Compound	Space group	System	Method	Remark	Result	measured
ordered Hf0.5Zr0.5N	C2/m, #12	-	SevenNet-l3i5 (machine-learned potential)	-	formation energy per atom -1.72 eV atom⁻¹	-
GeSiN2O	P21	+2.4% biaxial strain in the (001) plane, other dimensions held	DFT (PBE)	-	electron effective mass 0.41 mₑ	-
Co3NiGe4	R3	+0.8% biaxial strain in the (0001) plane	DFT (PBEsol)	doubtful: the k-mesh, or the interpolation on it, may be too coarse	near-Fermi-level density of states (DOS, window half-width ≈ 0.2 eV) 0.440 states/eV per atom	-
TiNbC2	P4/mmm	-	DFT (PBE)	-	a-axis lattice constant 3.124 Å; length of lattice vector c 4.409 Å; ρ 6.359 g/cm^3; average nearest-neighbor distance ⟨dNN⟩ 2.205 Å; shortest Nb–X distance (X in the first shell) 2.205 Å; maximum first-shell bond length around niobium 2.209 Å	-
KLaO2	R-3m	+2.4% biaxial strain in the (10-10) plane	PET-OMat-S+D3(BJ) (machine-learned potential)	-	softest optical mode frequency at q = 0 (negative if unstable) 77.36 1/cm	-
PbSi5N8	R-3m, #166	+1.5% biaxial strain in the (0001) plane	DFT (PBEsol)	doubtful	εs 16.9	-
ordered Hf0.5Ti0.5B	P21/m, #11	+1% biaxial strain in the (001) plane	DFT (PBE)	-	a-axis lattice constant 4.812 Å; unit-cell edge length b 3.179 Å; length of lattice vector c 6.339 Å; ρ 8.496 g/cm^3; average nearest-neighbor distance ⟨dNN⟩ 2.151 Å; shortest B–X distance (X in the first shell) 1.863 Å	-
Li6SnWS8	P-42m	on the lattice of Li6GeWS8	PET-MAD-S 1.6 (machine-learned potential)	-	isotropic shear modulus μ (Hill approximation) 3.73 GPa; VRH Young's modulus 10.05 GPa; elastic stiffness constant C11 28.00 GPa; elastic stiffness constant C12 2.98 GPa; elastic stiffness constant C13 1.70 GPa; elastic stiffness constant C33 29.09 GPa	-
zirconium orthosilicate	Cmmm, #65	-	r²SCAN+D3(BJ)	-	formation energy per atom -3.12 eV atom⁻¹	ZrSiO4 (phase not stated): formation enthalpy = -2033.4 kJ/mol (298 K)
Cd5SnO6	-	sheet	SevenNet-l3i5 (machine-learned potential)	-	average in-plane Young's modulus of the sheet 27.89 N/m	-
LaYGa2O6	P3m1, #156	-	hybrid DFT (HSE06)	-	computed smallest direct gap 2.675 eV	-
ordered TiGe0.5Si0.5	P4/mmm, #123	-	DFT (LDA)	-	V/N 14.3 Å³ per atom	-
Si8C5Ge3	Cm, #8	+2.4% uniaxial strain along [001], other dimensions held	DFT (PBEsol)	-	near-Fermi-level density of states (DOS, window half-width ≈ 0.4 eV) 0.149 states/eV per atom; strain-induced change in total energy 6.236 meV atom⁻¹; uniaxial stress (tension positive) 6.171 GPa	-
Hf2N2S	P63/mmc	-4.5% biaxial strain in the (0001) plane	DFT (PBE)	-	electron effective mass 0.38 mₑ	-
ordered Cd0.5Hg0.5S0.5Se0.5	P3m1, #156	-	optB88-vdW	-	V/N 28.7 Å³ per atom	-
InGaAlP3	Cm, #8	-0.8% biaxial strain in the (100) plane	MACE-MPA-0 (machine-learned potential)	-	V/N 22.4 Å³ per atom	-